DFT results

optPBE-vdW gives MgTlO₆I (P312, No. 149) (remark: doubtful) a harmonic average of the effective mass of holes over crystal directions of 3.797 mₑ. PBEsol gives LaY₃Cu₄S₄Te₄ (P1, No. 1) a harmonic average of the effective mass of holes over crystal directions of 0.377 mₑ, a G_VRH of 35.55 GPa, a Young's modulus (Voigt–Reuss–Hill average) of 91.68 GPa, a highest phonon frequency at q = 0 for the cell used in the calculation of 305.3 cm⁻¹, an energy relative to the composition-weighted average of YCuSTe and LaCuSTe in their P21/c forms of 2.116 meV per atom and a Poisson's ratio from the Hill-averaged bulk and shear moduli of 0.290. HSE06 gives Sr₄Ti₂MoRuO₁₂ (I4/mmm, No. 139) (remark: doubtful) a harmonic average of the effective mass of holes over crystal directions of 4.122 mₑ. PBEsol predicts that copper aluminium ditelluride (CuAlTe₂) (Fdd2, No. 43) has a harmonic average of the effective mass of holes over crystal directions of 0.245 mₑ. BEEF-vdW gives Cu₃TaSSe₃ (R3m, No. 160) a harmonic average of the effective mass of holes over crystal directions of 0.694 mₑ. LDA gives MgGeF₄ (P1, No. 1) a harmonic average of the effective mass of holes over crystal directions of 3.065 mₑ. r2SCAN gives Sc₂C₃N₆ (C2/m, No. 12) a harmonic average of the effective mass of holes over crystal directions of 1.216 mₑ, a G_VRH of 58.21 GPa, a Young's modulus (Voigt–Reuss–Hill average) of 151.3 GPa, a Poisson's ratio from the Hill-averaged bulk and shear moduli of 0.300, a polycrystalline longitudinal elastic wave velocity vl of 8.398 km s⁻¹ and a vt (polycrystal) of 4.492 km s⁻¹. r²SCAN+D3(BJ) predicts that Al₃InSe₄ (Cm, No. 8) has a harmonic average of the effective mass of holes over crystal directions of 0.434 mₑ, a G_VRH of 17.70 GPa, a Young's modulus (Voigt–Reuss–Hill average) of 44.25 GPa, an energy relative to the composition-weighted average of InSe and AlSe in their R3m forms of 3.587 meV per atom and a Poisson's ratio from the Hill-averaged bulk and shear moduli of 0.250.